## tetragonal ordered Ta0.5Nb2.5Rh [P-4m2, tetragonal]
r²SCAN results
mean Bader basin volume (Ta): 16.4 Å³
mean Bader basin volume (Nb): 15.5 Å³
mean Bader basin volume (Rh): 21.3 Å³

## orthorhombic OsGa2 [Fddd, orthorhombic]
r²SCAN results
mean Bader basin volume (Os): 19.0 Å³
mean Bader basin volume (Ga): 11.7 Å³

## orthorhombic C2H9GeNO [Pnma, orthorhombic]
r2SCAN+rVV10 results
mean Bader basin volume (N): 11.0 Å³
mean Bader basin volume (H): 8.2 Å³
mean Bader basin volume (Ge): 13.2 Å³
mean Bader basin volume (C): 9.0 Å³
mean Bader basin volume (O): 13.8 Å³

## rhombohedral La2Ni3Ru [R-3m, rhombohedral]
r²SCAN results
mean Bader basin volume (La): 19.3 Å³
mean Bader basin volume (Ni): 14.5 Å³
mean Bader basin volume (Ru): 18.6 Å³

## monoclinic La3Zn4Si2 [C2/m, monoclinic]
r²SCAN results
mean Bader basin volume (La): 23.6 Å³
mean Bader basin volume (Zn): 20.5 Å³
mean Bader basin volume (Si): 26.4 Å³

## monoclinic Na2Cr2SiSe6 [C2/m, monoclinic]
r²SCAN results
mean Bader basin volume (Na): 9.9 Å³
mean Bader basin volume (Cr): 10.7 Å³
mean Bader basin volume (Si): 8.6 Å³
mean Bader basin volume (Se): 32.0 Å³

## monoclinic Sr3Cu4Ga2 [C2/m, monoclinic]
r²SCAN results
mean Bader basin volume (Sr): 21.2 Å³
mean Bader basin volume (Cu): 21.0 Å³
mean Bader basin volume (Ga): 25.8 Å³

## monoclinic Y(SeO3)F [P2_1/m, monoclinic]
r²SCAN results
mean Bader basin volume (Y): 12.3 Å³
mean Bader basin volume (Se): 18.4 Å³
mean Bader basin volume (O): 16.8 Å³
mean Bader basin volume (F): 18.4 Å³

## tetragonal YNiRhGa2 [P4/nmm, tetragonal]
r²SCAN results
mean Bader basin volume (Y): 15.4 Å³
mean Bader basin volume (Ni): 17.0 Å³
mean Bader basin volume (Rh): 19.7 Å³
mean Bader basin volume (Ga): 15.8 Å³

## Tl2PaPuS4 [P2/m]
r2SCAN+rVV10 results
mean Bader basin volume (Tl): 30.2 Å³
mean Bader basin volume (Pa): 20.6 Å³
mean Bader basin volume (Pu): 21.0 Å³
mean Bader basin volume (S): 27.7 Å³

## TiNb2V2B6 [Cmmm]
r²SCAN results
mean Bader basin volume (Ti): 8.2 Å³
mean Bader basin volume (Nb): 12.5 Å³
mean Bader basin volume (V): 9.6 Å³
mean Bader basin volume (B): 9.2 Å³

## V5Mn4Pd [P4/mmm]
r²SCAN results
mean Bader basin volume (V): 11.5 Å³
mean Bader basin volume (Mn): 14.8 Å³
mean Bader basin volume (Pd): 19.2 Å³

## TaWCrMn [F-43m]
r²SCAN results
mean Bader basin volume (Ta): 14.0 Å³
mean Bader basin volume (W): 17.3 Å³
mean Bader basin volume (Cr): 11.6 Å³
mean Bader basin volume (Mn): 12.6 Å³

## Co2Pt [C2/m]
r²SCAN results
mean Bader basin volume (Co): 10.3 Å³
mean Bader basin volume (Pt): 16.8 Å³

## monoclinic La3Rh2Zn4 [C2/m, monoclinic]
r²SCAN results
mean Bader basin volume (La): 22.7 Å³
mean Bader basin volume (Rh): 25.5 Å³
mean Bader basin volume (Zn): 20.0 Å³

## Nd3Ni2Sn7 [Cmmm]
r²SCAN results
mean Bader basin volume (Nd): 21.9 Å³
mean Bader basin volume (Ni): 16.1 Å³
mean Bader basin volume (Sn): 27.1 Å³

## monoclinic Zr2V4Al3N3 [C2/c, monoclinic]
r²SCAN results
mean Bader basin volume (Zr): 14.1 Å³
mean Bader basin volume (V): 10.7 Å³
mean Bader basin volume (Al): 17.4 Å³
mean Bader basin volume (N): 10.4 Å³

## rhombohedral Mg7SBr12 [R-3, rhombohedral]
r2SCAN+rVV10 results
mean Bader basin volume (Mg): 5.9 Å³
mean Bader basin volume (S): 31.1 Å³
mean Bader basin volume (Br): 36.2 Å³

## monoclinic Na3PaGe2S6 [C2/m, monoclinic]
r²SCAN results
mean Bader basin volume (Na): 9.4 Å³
mean Bader basin volume (Pa): 18.8 Å³
mean Bader basin volume (Ge): 17.0 Å³
mean Bader basin volume (S): 30.5 Å³

## NaPt3B [P6/mmm]
r²SCAN results
mean Bader basin volume (Na): 8.1 Å³
mean Bader basin volume (Pt): 20.0 Å³
mean Bader basin volume (B): 5.8 Å³

## Cs2CdSnCl6 [Fm-3m]
r2SCAN+rVV10 results
mean Bader basin volume (Cs): 39.5 Å³
mean Bader basin volume (Cd): 15.5 Å³
mean Bader basin volume (Sn): 20.4 Å³
mean Bader basin volume (Cl): 32.5 Å³

## tetragonal LiCe2AgO2Te2 [P-4m2, tetragonal]
r²SCAN results
mean Bader basin volume (Li): 3.8 Å³
mean Bader basin volume (Ag): 23.6 Å³
mean Bader basin volume (Ce): 19.7 Å³
mean Bader basin volume (O): 13.5 Å³
mean Bader basin volume (Te): 39.3 Å³

## orthorhombic AgRhSnS4 [Imma, orthorhombic]
r²SCAN results
mean Bader basin volume (Ag): 22.1 Å³
mean Bader basin volume (Rh): 14.3 Å³
mean Bader basin volume (Sn): 15.1 Å³
mean Bader basin volume (S): 22.6 Å³

## orthorhombic Ni6Be5B [Cmmm, orthorhombic]
r²SCAN results
mean Bader basin volume (Ni): 14.1 Å³
mean Bader basin volume (Be): 1.9 Å³
mean Bader basin volume (B): 7.9 Å³